Vacancy-assisted Cd migration in NbN [P-6m2] (substitutional on the N site, paired with V_N) was studied in optB86b-vdW on r2SCAN geometries (remark: not checked against measurements; an upper bound; a structure wasn't relaxed in its final electronic state; activation energies built on it missed their lab check), where its in-plane migration barrier, (001) plane equals 2.79 eV, its upper bound on the 3D migration barrier equals 4.19 eV and its highest saddle-point energy for solute jumps, relative to the most stable solute–vacancy pair equals 1.30 eV.
Within r2SCAN, vacancy-assisted Mo migration in HfC [Fm-3m] (substitutional on the Hf site, paired with V_Hf) (remark: not checked against measurements; a lower path may be missing; activation energies built on it missed their lab check) is found to have a barrier to long-range 3D migration of 5.77 eV and a highest saddle-point energy for solute jumps, relative to the most stable solute–vacancy pair of 5.77 eV.
Within HSE06 on r2SCAN geometries, Ti migration by the interstitial mechanism in Nb2N [P-31m] (remark: not checked against measurements) is found to have a barrier to long-range 3D migration of 0.83 eV.
Within RPBE on r2SCAN geometries, La migration by the vacancy mechanism in NbB2 [P6/mmm] (on Nb's site, paired with a vacancy of Nb) (remark: not checked against measurements; activation energies built on it missed their lab check) is found to have an in-plane migration barrier, (001) plane of 5.56 eV, an upper bound on the 3D migration barrier of 8.91 eV and a highest saddle-point energy for solute jumps, relative to the most stable solute–vacancy pair of 3.59 eV.
Vacancy-assisted Os migration in VN [P-6m2] (substitutional on the N site, paired with V_N) was studied in optB86b-vdW on r2SCAN geometries (remark: not checked against measurements; activation energies built on it missed their lab check), where its in-plane migration barrier, (001) plane equals 3.80 eV, its upper bound on the 3D migration barrier equals 3.92 eV and its highest saddle-point energy for solute jumps, relative to the most stable solute–vacancy pair equals 3.80 eV.
Vacancy-assisted Mn migration in W [Pm-3n] (substitutional on the W site, paired with V_W) was studied in PBEsol on r2SCAN geometries (remark: not checked against measurements), where its barrier to long-range 3D migration equals 2.76 eV, its highest saddle-point energy for solute jumps, relative to the most stable solute–vacancy pair equals 2.58 eV and its solute–vacancy binding energy (positive = attractive) equals -0.01 eV.
Interstitial Si diffusion in Ta5N6 [P63/mcm] was studied in HSE06 on r2SCAN geometries (remark: not checked against measurements; a lower path may be missing; may be a little too low, as the path may rely on the cell's periodic images; a hybrid on so coarse a k-mesh is unreliable in a metal), where its in-plane migration barrier, (001) plane equals 2.92 eV.
In migration by the vacancy mechanism in Ni2Si [Pnma] (on Ni's site, paired with a vacancy of Ni, axes b < a < c) was studied in RPBE on r2SCAN geometries (remark: not checked against measurements; activation energies built on it missed their lab check), where its Em along [100] equals 1.24 eV, its upper estimate of the hopping barrier for two-dimensional migration within the (001) plane equals 1.26 eV, its upper bound on the 3D migration barrier equals 1.52 eV and its highest saddle-point energy for solute jumps, relative to the most stable solute–vacancy pair equals 0.96 eV.
Interstitial Rh diffusion in Ti2N [P42/mnm] was studied in RPBE on r2SCAN geometries (remark: not checked against measurements), where its Em along [001] equals 0.37 eV, its barrier to long-range 3D migration equals 2.03 eV and its solution energy at the highest saddle point, relative to bulk Rh equals 3.88 eV.
Within optB86b-vdW on r2SCAN geometries, Mo migration by the interstitial mechanism in Ta4N5 [I4/m] (remark: not checked against measurements) is found to have a barrier to long-range 3D migration of 5.08 eV and a solution energy at the highest saddle point, relative to bulk Mo of 6.83 eV.
Interstitial Sn diffusion in TaB2 [P6/mmm] was studied in RPBE on r2SCAN geometries (remark: not checked against measurements), where its in-plane migration barrier, (001) plane equals 2.03 eV, its solution energy at the highest saddle point, relative to bulk Sn equals 14.99 eV, its energy of the true interstitial relative to the lowest-energy configuration, in which it occupies a host site equals 1.19 eV and its interstitial migration energy Em along a path that never takes a substitutional site equals 3.75 eV.
Vacancy-assisted Ti migration in ZrB2 [P6/mmm] (substitutional on the Zr site, paired with V_Zr) was studied in r2SCAN (remark: not checked against measurements; activation energies built on it missed their lab check), where its in-plane migration barrier, (001) plane equals 5.81 eV, its upper bound on the 3D migration barrier equals 8.24 eV and its highest saddle-point energy for solute jumps, relative to the most stable solute–vacancy pair equals 5.31 eV.
Vacancy-assisted Ca migration in ScAl [Pm-3m] (substitutional on the Sc site, paired with V_Sc) was studied in r2SCAN (remark: not checked against measurements; the whole cell distorts, so it may depend on the cell's size; an upper bound; activation energies built on it missed their lab check), where its barrier to long-range 3D migration equals 1.78 eV and its highest saddle-point energy for solute jumps, relative to the most stable solute–vacancy pair equals 1.30 eV.
diffusion of the interstitial O along the coincidence interface of Si-terminated CoSi2(111) with β-Si3N4(0001) (surface cell ratio 4:1, misorientation 0°, ε1 = -1.2% and ε2 = -1.2% in Si3N4) was studied in RPBE (remark: the same calculation in r2SCAN missed its lab check; an idealized interface; depends on the coverage, as the cell is narrow), where its activation energy for migration along [-101] equals 2.58 eV, its activation energy for migration along [1-21] equals 2.58 eV, its excess migration barrier over bulk for the easiest direction equals 1.70 eV and its migration barrier in the easiest direction minus the bulk's, plus the segregation energy equals -0.47 eV.
diffusion of the pair of substitutional Ag and a vacancy on Al sites in bulk L12 Al3Sc was studied in PBEsol (remark: not checked against measurements), where its migration energy equals 1.14 eV.
Vacancy-assisted Ir migration in Ti [P63/mmc] (substitutional on the Ti site, paired with V_Ti) was studied in r2SCAN (remark: not checked against measurements; a lower path may be missing), where its in-plane migration barrier, (001) plane equals 1.01 eV and its highest saddle-point energy for solute jumps, relative to the most stable solute–vacancy pair equals 1.01 eV.